{"compound": "amorphous-phase InGaZnO4", "system": "O atom (bonded to 1 In, 1 Ga and 1 Zn; 3.82 Å from the defect) at interstitial H (charge -1; as H on metal; nearest metals Ga at 1.6 Å, Zn at 1.8 Å, Zn at 2.9 Å, Ga at 3.1 Å and Zn at 3.5 Å)", "method": "r2SCAN meta-GGA", "remark": "not checked against measurements; a learned potential made the glass; usually not the lowest form at this charge; includes a lasting rearrangement of the glass; without the cell's charged background, about 0.2 eV higher per unit of positive charge; with the core hole its sign may differ", "initial-state O 1s core-level shift (CLS) from the mean O binding energy in the defect-free film [eV]": -0.54, "defect-induced initial-state shift in the O 1s binding energy of the same atom [eV]": -0.10}